Calculated properties

Q: What does r2SCAN ΔSCF give for an O atom (neighbours Zn at 1.93 Å (which has 4 O), Ga at 1.95 Å (4 O), Zn at 2.11 Å (5 O), In at 2.22 Å (6 O); 3.79 Å from the defect) at interstitial H (charge -1; as H on metal; nearest metals Ga at 1.9 Å, In at 1.9 Å, Ga at 3.2 Å, Ga at 3.2 Å and Ga at 3.4 Å) in glassy InGaZnO4 (remark: not checked against measurements; a learned potential made the glass; usually not the lowest form at this charge; includes a lasting rearrangement of the glass; without the cell's charged background, about 0.2 eV higher per unit of positive charge)?
A: The O 1s binding energy relative to the average for oxygen in the defect-free film is -0.57 eV.